First-principles data

Crystal, System, Functional, Remark, Result
a free-standing (111) film of 8 cation layers cut from polar orthorhombic (Pca21) ZrO2, "polar axis c, with 1 × (OH⁻ added on the positive face and H⁺ added on the negative face) per 46 Å² cell", r²SCAN+rVV10, not checked against measurements, mean bond length in cation layer 1 (counted from the polarization's positive face) 2.149 Å; mean bond length in cation layer 2 (counted from the polarization's positive face) 2.148 Å; mean bond length in cation layer 3 (counted from the polarization's positive face) 2.149 Å; mean bond length in cation layer 4 (counted from the polarization's positive face) 2.148 Å; mean bond length in cation layer 5 (counted from the polarization's positive face) 2.148 Å; mean bond length in cation layer 6 (counted from the polarization's positive face) 2.148 Å
"antipolar o-Hf0.5Zr0.5O2 (100) film (Pbca, freestanding, 6 cation layers thick)", "bare 1×2 slab, Hf and Zr on alternating cation planes, indices based on a 10.0 × 5.2 × 5.1 Å unit cell", r²SCAN+rVV10, not checked against measurements, "mean bond length in cation layer 1 (counted from the surface, mean of both faces) 2.080 Å; mean bond length in cation layer 2 (counted from the surface, mean of both faces) 2.137 Å; mean bond length in cation layer 3 (counted from the surface, mean of both faces) 2.143 Å"
a free-standing (100) film of 6 cation layers cut from antipolar orthorhombic (Pbca) HfO2, "indexed on a 10.0 × 5.2 × 5.0 Å cell, with 2 × (O replaced by 2 F) on each face per 26 Å² cell", r²SCAN+rVV10, not checked against measurements, "mean bond length in cation layer 1 (counted from the surface, mean of both faces) 2.097 Å; mean bond length in cation layer 2 (counted from the surface, mean of both faces) 2.130 Å; mean bond length in cation layer 3 (counted from the surface, mean of both faces) 2.130 Å"